Task: estimate the r2SCAN result for Y₃BiS₆ (P2₁/m).
Answer: formation energy from the elements -1.9 eV/atom

Q: What does Boltzmann equation in r2SCAN give for LiTl5O8 (F-43m) (remark: without scattering by electrons)?
A: The κ_L,max/κ_L,min at 300 K (r2SCAN, BTE) is 1.00, the 300 K lattice thermal conductivity (LTC) in the lowest-κ direction from r2SCAN Boltzmann transport calculations is 3.12 W m⁻¹ K⁻¹ and the average lattice thermal conductivity at 300 K (r2SCAN) is 3.12 W m⁻¹ K⁻¹.

Q: What does r2SCAN give for Ta₄Ni₂N (Fd3̄m)?
A: The computed E_gap is 0.0 eV.

Q: What does phonons alone in r2SCAN, at 300 K give for monoclinic Nb₆C₅?
A: The electron λ_mfp(300 K) is 5.6 nm and the electron-phonon resistivity ρ_e-ph at T = 300 K is 34.55 uOhm cm.

Task: estimate the r2SCAN+rVV10 result for a (112̄1) slab of ordered ZnTe₀.₈S₀.₂ (P3m1).
Answer: surface formation energy 0.4 J m-2

Q: What does r2SCAN+rVV10 give for ScAs₃S₆ (R3̄)?
A: The D_calc is 3.15 g/cm3, the ΔE vs. competing phases is 114 meV per atom and the cohesion energy is 3.74 eV/atom.

Q: What does r2SCAN give for Sc₆GeSe₅ (C2/m)?
A: The E_p,mid/E_p,max of the three principal plasma energies is 0.96, the solar-weighted absorptance of a planar surface is 53 %, the luminous transmittance in daylight (10 nm film) is 56 %, the quasi-static Q_LSPR (−ε_1/ε_2) at 633 nm is 0.00, the reflectance at 633 nm is 19 % and the variation of reflectance R with polarisation at 633 nm is 1 points.

Task: estimate the TASK result for ordered Cd₀.₇₅Zn₀.₂₅S (P4̄3m).
Answer: computed E_g^dir − E_g (TASK) 0.00 eV

Task: estimate the r2SCAN+rVV10 result for IrBi₂ (P2₁/c).
Answer: ω_p,a 1.01 eV, intraband plasma frequency for b-axis polarisation 1.28 eV, Drude plasma frequency for E ∥ c 1.27 eV and highest Drude plasma frequency along any direction 1.29 eV

Q: What does HSE06 give for reidite (ZrSiO₄)?
A: The computed direct band gap is 6.11 eV and the computed energy gap including spin-orbit interaction is 6.00 eV.
As measured, ZrSiO4 (body-centred tetragonal, I41/amd) has a band gap of 6.5 eV (approximate).

Task: estimate the Boltzmann equation in r2SCAN+rVV10 result for In₂Se₃ (Cc) (temperature: 300).
Answer: average lattice thermal conductivity at 300 K from the Boltzmann transport equation with r2SCAN 2.14 W m⁻¹ K⁻¹, 300 K lattice thermal conductivity (LTC) in the lowest-κ direction from r2SCAN Boltzmann transport calculations 1.64 W m⁻¹ K⁻¹, κ_L,max/κ_L,min at 300 K (r2SCAN, BTE) 1.61, average relative linewidth ⟨Γ/ω⟩ at 300 K from the r2SCAN phonon Boltzmann equation 1.57 % and Wigner coherence term as a fraction of the total lattice thermal conductivity at 300 K (r2SCAN, Boltzmann transport) 4.09 %
In experiments on In2Se3 (α1, hexagonal), the thermal conductivity is 1.05 W/(m K) (300 K, lattice part).

Q: What does r2SCAN+rVV10 give for ZrTi3As2 (I4mm)?
A: The net spin moment is 0.0 μ_B/atom.

Q: What does DD-r2SCANH with spin-orbit coupling give for CaMoN₃ (C2/m)?
A: The minimum direct energy gap less the fundamental gap with the dielectric-dependent hybrid DD-r²SCANH is 0.00 eV.

Task: estimate the r2SCAN with independent particles and HSE06's gap, at long wavelengths result for pyrite-type ZnSe₂ (gap: HSE06, wavelength: 589, thickness: 500).
Answer: independent-particle refractive index in the long-wavelength limit 3.03 and static birefringence Δn (IPA) 0.000

Task: estimate the r2SCAN result for SrZn₂As₂ (P3̄m1).
Answer: electronic dielectric permittivity ε_el (r2SCAN meta-GGA) 10.78

Q: What does r2SCAN+rVV10 give for TlI (Fm-3m)?
A: The D_calc is 6.55 g/cm3, the ΔE vs. competing phases is 20 meV per atom and the cohesion energy is 2.61 eV/atom.
As measured, TlI (Cmcm) has a density of 7.09 g/cm³ (specific gravity) and a cohesive energy of 425 kJ/mol (heats of formation).

Task: estimate the r2SCAN result for EuRhIn₂ (Cmcm).
Answer: volume per atom 23 Å³/atom

Q: What does r2SCAN give for GdCuAl₃ (I4mm) (remark: the magnetic order is undecided)?
A: The net spin moment is 1.4 μ_B/atom.

Task: estimate the r2SCAN result for Sr₃CrN₃ (P6₃/m).
Answer: D_calc 4.33 g/cm3, ΔE vs. competing phases -44 meV per atom, cohesion energy 4.30 eV/atom and D(E_F) 0.12 per eV per atom

Q: What does r2SCAN give for chalcopyrite CdSnP₂?
A: The D_calc is 4.77 g/cm3, the ΔE vs. competing phases is -27 meV per atom and the cohesion energy is 2.95 eV/atom.
In experiments on it, the density is 4.853 g/cm³ (chalcopyrite, X-ray).

Task: estimate the Boltzmann equation in r2SCAN result for ordered Hf₀.₅Ti₀.₅O₂ (P2₁2₁2).
Answer: Wigner coherence term as a fraction of the total lattice thermal conductivity at 300 K (r2SCAN, Boltzmann transport) 11.04 %, κ_L,max/κ_L,min at 300 K (r2SCAN, BTE) 1.85, minimum over directions of the r2SCAN lattice thermal conductivity (LTC) at 300 K 3.41 W m⁻¹ K⁻¹, average relative linewidth ⟨Γ/ω⟩ at 300 K from the r2SCAN phonon Boltzmann equation 3.33 % and average lattice thermal conductivity at 300 K from the Boltzmann transport equation with r2SCAN 4.91 W m⁻¹ K⁻¹

Q: What does r2SCAN+rVV10 give for Li₃Ir₂In₃ (R3m)?
A: The net spin moment is 0.0 μ_B/atom.

Q: What does HSE06+D3 give for Cd2TeS (P3m1)?
A: The net spin moment is 0.0 μ_B/atom.

Q: What does PBE0 give for BaBi₂O₆ (P3̄1m)?
A: The electronic contribution to the dielectric constant is 3.66, the lowest zone-centre optical mode frequency is 83 cm⁻¹ and the highest zone-centre phonon wavenumber with the longitudinal-optical (LO) correction is 601 cm⁻¹.

Q: What does r2SCAN+DMFT at 600 K with a fixed double counting, paramagnetic, with an assumed rate for phonons give for Heusler Co₂MnSi?
A: The electrical resistivity at 600 K from dynamical mean-field theory is 170 uOhm cm and the thermopower S (DMFT, PM phase, 600 K) is -25 μV K⁻¹.

Task: estimate the r2SCAN result for a (113) slab of RbAu₃Cd₅ (Cmcm).
Answer: surface formation energy 0.5 J m-2

Q: What does PBEsol give for LaPd4Sn12 (Im-3)?
A: The net spin moment is 0.0 μ_B/atom.

Task: estimate the r2SCAN+rVV10 result for Cd₃BeS₄ (Pmn2₁).
Answer: volume per atom 22 Å³/atom

Task: estimate the r2SCAN+rVV10 result for SrSnGeO₅ (P1̄).
Answer: incompressibility 105 GPa

Task: estimate the GLLB-SC result for Ca₃GaN₃ (P6₃/m).
Answer: computed E_g,dir − E_g (GLLB-SC) 0.21 eV

Q: What does harmonic phonons in HSE06 (with PBEsol+U's Born charges) give for MgFeGe2O6 (C2/c)?
A: The average phonon frequency (HSE06) is 399 cm⁻¹, the E_ZPE from HSE06 phonons is 74.2 meV per atom, the phonon ω_min over cell-doubling q (HSE06, < 0 if imaginary) is 77 cm⁻¹, the highest HSE06 phonon frequency is 900 cm⁻¹, the per-axis RMS thermal displacement of Mg atoms at 0 K from HSE06 is 0.052 Å and the HSE06 mean force constant of Mg is 147.2 N/m.

Task: estimate the HSEsol result for MgZn4Te5 (I-4).
Answer: computed direct band gap 2.42 eV, computed energy gap including spin-orbit interaction 2.11 eV, D_calc 5.30 g/cm3 and ΔE vs. competing phases 9 meV per atom